Task: estimate the PET-OMat-S (machine-learned potential) result for CuGeSb2Se5 in P3m1, trigonal (remark: doubtful: it includes the strain energy of another functional's geometry).
Answer: enthalpy of formation -0.19 eV per atom